Simulation summary

the (100) VWO$_4$ surface (Pmn2$_1$) (5.6 Å film) was studied in DFT (PBEsol), where its electron work function equals 4.3 eV.

NiPdCo$_2$ (P$\bar{6}$m2) was studied in EAM (force field), where its minimum optical phonon frequency ω$_{min}$ at the Γ point (imaginary modes negative) equals 79.44 cm⁻¹.

the (101) Co$_2$Rh surface (P4/nmm) (10.0 Å film) was studied in r2SCAN meta-GGA (remark: doubtful), where its electron work function equals 4.5 eV.

A neutral Ga monovacancy (site 1 of 2) in Ga$_4$Au$_2$YCa (Amm2) (32-atom cell) was studied in vdW-DF-C09, where its electronic DOS in a window of about ±0.4 eV centered on the Fermi energy equals 0.344 states/eV per atom.

Within OFR2, Pt2Ni3B2 (C2/m) (remark: doubtful: it includes the strain energy of another functional's geometry) is found to have a formation energy per atom of -0.3 eV per atom.

Within DFT (PBEsol), the (110) MoTi$_5$ surface (P$\bar{1}$) (10.5 Å film) is found to have a calculated band-gap energy of 0.0 eV.

Within PET-OMat-S (machine-learned potential), CdPbSTe (R3m) (remark: without LO-TO splitting) is found to have a highest Γ-point phonon frequency of 168 cm⁻¹.

Within PBEsol+DMFT, a neutral Mn monovacancy in MnRbCl$_3$ (Pm$\bar{3}$m) (40-atom cell) is found to have a maximum dynamically screened moment of a d shell in the paramagnetic state of 4.830 Bohr magnetons and a largest instantaneous d-shell magnetic moment of 4.846 Bohr magnetons.

W2Mo2NbCrC6 (Cm) was studied in SevenNet-l3i5 (machine-learned potential), where its polycrystalline shear wave velocity equals 3.723 km/s and its elastic-constant Debye temperature T$_D$ equals 569.1 K.

Within rigid-ion Morse (force field), the (100) TiZrSr$_2$O$_6$ surface (I4/m) (8.4 Å film) is found to have a surface energy per unit area of 1.7 J m⁻².

Within DFT (PBEsol), a neutral Ge monovacancy in Sn$_2$GeSi (I$\bar{4}$2d) (32-atom cell) is found to have a calculated HOMO-LUMO energy gap ΔE$_{HL}$ of 0.000 eV.

Within HSE06 hybrid DFT, CaPuO4 (R-3m) (remark: doubtful) is found to have a calculated band-gap energy of 0.0 eV.